Computed values

amorphous Al0.53Hf0.47O0.83N0.6 by r2SCAN with HSE06's shift (remark: a learned potential made the glass) → calculated optical gap E_opt from Tauc extrapolation 3.85 eV, index of refraction (n) for 633 nm light 2.161
amorphous Hf oxynitride with 48% N by r2SCAN with HSE06's shift (remark: a learned potential made the glass) → calculated optical gap E_opt from Tauc extrapolation 3.18 eV, index of refraction (n) for 633 nm light 2.482
amorphous HfO2-Sc2O3-SiO2 (molar ratio 80.2:9.9:9.9) by r2SCAN with HSE06's shift (remark: a learned potential made the glass) → calculated optical gap E_opt from Tauc extrapolation 5.54 eV, index of refraction (n) for 633 nm light 2.053
amorphous Si60Sr24Ca16 oxide by r2SCAN with HSE06's shift (remark: a learned potential made the glass) → calculated optical gap E_opt from Tauc extrapolation 6.20 eV, index of refraction (n) for 633 nm light 1.609
amorphous As50Se50 by r2SCAN with HSE06's shift (remark: a learned potential made the glass; this method failed a lab check: Tauc gap, between like materials) → calculated optical gap E_opt from Tauc extrapolation 1.29 eV
amorphous Al0.63Si0.21Y0.11Hf0.05O0.99N0.43 by r2SCAN with HSE06's shift (remark: a learned potential made the glass) → calculated optical gap E_opt from Tauc extrapolation 4.94 eV, index of refraction (n) for 633 nm light 1.839
amorphous Ta61La39 oxide by r2SCAN with HSE06's shift (remark: a learned potential made the glass) → calculated optical gap E_opt from Tauc extrapolation 4.93 eV, index of refraction (n) for 633 nm light 2.067
amorphous Sn57Hf24In11W8 oxide by r2SCAN with HSE06's shift (remark: a learned potential made the glass) → calculated optical gap E_opt from Tauc extrapolation 3.37 eV, index of refraction (n) for 633 nm light 2.064
amorphous SiO2-Al2O3-P2O5 (molar ratio 88.9:7.8:3.3) by r2SCAN with HSE06's shift (remark: a learned potential made the glass) → calculated optical gap E_opt from Tauc extrapolation 7.37 eV, index of refraction (n) for 633 nm light 1.472
amorphous Hf0.58Al0.42O0.72N0.72 by r2SCAN with HSE06's shift (remark: a learned potential made the glass) → calculated optical gap E_opt from Tauc extrapolation 3.61 eV, index of refraction (n) for 633 nm light 2.271
amorphous HfO2-La2O3-ZrO2 (molar ratio 72.2:18.3:9.5) by r2SCAN with HSE06's shift (remark: a learned potential made the glass) → calculated optical gap E_opt from Tauc extrapolation 5.35 eV, index of refraction (n) for 633 nm light 2.080
amorphous GeO2-WO3-HfO2 (molar ratio 59:22:19) by r2SCAN with HSE06's shift (remark: a learned potential made the glass) → calculated optical gap E_opt from Tauc extrapolation 4.56 eV, index of refraction (n) for 633 nm light 1.751
amorphous As27Ge27S26Se20 by r2SCAN with HSE06's shift (remark: a learned potential made the glass; this method failed a lab check: Tauc gap, between like materials) → calculated optical gap E_opt from Tauc extrapolation 1.36 eV
amorphous Hf62Zr25Si13 oxynitride with 14% N by r2SCAN with HSE06's shift (remark: a learned potential made the glass) → calculated optical gap E_opt from Tauc extrapolation 4.08 eV, index of refraction (n) for 633 nm light 2.159
amorphous Sb34Se34Ge25Te7 by r2SCAN with HSE06's shift (remark: a learned potential made the glass; this method failed a lab check: Tauc gap, between like materials) → calculated optical gap E_opt from Tauc extrapolation 0.608 eV
amorphous Al2O3-SiO2-Na2O (molar ratio 42.2:51.9:5.9) by r2SCAN with HSE06's shift (remark: a learned potential made the glass) → calculated optical gap E_opt from Tauc extrapolation 6.06 eV, index of refraction (n) for 633 nm light 1.579
amorphous Te34Sb30Se19Ge17 by r2SCAN with HSE06's shift (remark: a learned potential made the glass; this method failed a lab check: Tauc gap, between like materials) → calculated optical gap E_opt from Tauc extrapolation 0.688 eV
amorphous Ge48Te21Sb18S13 by r2SCAN with HSE06's shift (remark: a learned potential made the glass; this method failed a lab check: Tauc gap, between like materials) → calculated optical gap E_opt from Tauc extrapolation 0.317 eV
amorphous SnO2-WO3-ZnO (molar ratio 71:16:13) by r2SCAN with HSE06's shift (remark: a learned potential made the glass) → calculated optical gap E_opt from Tauc extrapolation 2.97 eV, index of refraction (n) for 633 nm light 2.077
amorphous SiO2-Al2O3 (molar ratio 76.5:23.5) by r2SCAN with HSE06's shift (remark: a learned potential made the glass) → calculated optical gap E_opt from Tauc extrapolation 6.59 eV, index of refraction (n) for 633 nm light 1.504
amorphous HfO2-ZrO2-Al2O3-Ta2O5 (molar ratio 50:36.4:9.1:4.5) by r2SCAN with HSE06's shift (remark: a learned potential made the glass) → calculated optical gap E_opt from Tauc extrapolation 5.10 eV, index of refraction (n) for 633 nm light 2.082
amorphous SiO2-K2O (molar ratio 84.4:15.6) by r2SCAN with HSE06's shift (remark: a learned potential made the glass) → calculated optical gap E_opt from Tauc extrapolation 6.39 eV, index of refraction (n) for 633 nm light 1.479
amorphous La39Sc34Hf27 oxynitride with 11% N by r2SCAN with HSE06's shift (remark: a learned potential made the glass) → calculated optical gap E_opt from Tauc extrapolation 3.98 eV, index of refraction (n) for 633 nm light 2.137
amorphous S61Se23Ge16 by r2SCAN with HSE06's shift (remark: a learned potential made the glass; this method failed a lab check: Tauc gap, between like materials) → calculated optical gap E_opt from Tauc extrapolation 2.10 eV
amorphous Ge41Te31As20Se8 by r2SCAN with HSE06's shift (remark: a learned potential made the glass; this method failed a lab check: Tauc gap, between like materials) → calculated optical gap E_opt from Tauc extrapolation 0.524 eV
amorphous AlO0.64N0.57 by r2SCAN with HSE06's shift (remark: a learned potential made the glass) → calculated optical gap E_opt from Tauc extrapolation 4.16 eV, index of refraction (n) for 633 nm light 1.882
amorphous Si79Al21 oxynitride with 62% N by r2SCAN with HSE06's shift (remark: a learned potential made the glass) → calculated optical gap E_opt from Tauc extrapolation 4.96 eV, index of refraction (n) for 633 nm light 1.854
amorphous HfO2-MgO (molar ratio 88:12) by r2SCAN with HSE06's shift (remark: a learned potential made the glass) → calculated optical gap E_opt from Tauc extrapolation 5.50 eV, index of refraction (n) for 633 nm light 2.062
amorphous S44Sb43Se13 by r2SCAN with HSE06's shift (remark: a learned potential made the glass; this method failed a lab check: Tauc gap, between like materials) → calculated optical gap E_opt from Tauc extrapolation 1.45 eV
amorphous Nb2O5-Al2O3-TiO2 (molar ratio 41.6:35.4:23) by r2SCAN with HSE06's shift (remark: a learned potential made the glass) → calculated optical gap E_opt from Tauc extrapolation 4.24 eV, index of refraction (n) for 633 nm light 2.034
amorphous Se55Te24Ge21 by r2SCAN with HSE06's shift (remark: a learned potential made the glass; this method failed a lab check: Tauc gap, between like materials) → calculated optical gap E_opt from Tauc extrapolation 1.25 eV
amorphous SiO1.04N0.64 by r2SCAN with HSE06's shift (remark: a learned potential made the glass) → calculated optical gap E_opt from Tauc extrapolation 5.50 eV, index of refraction (n) for 633 nm light 1.731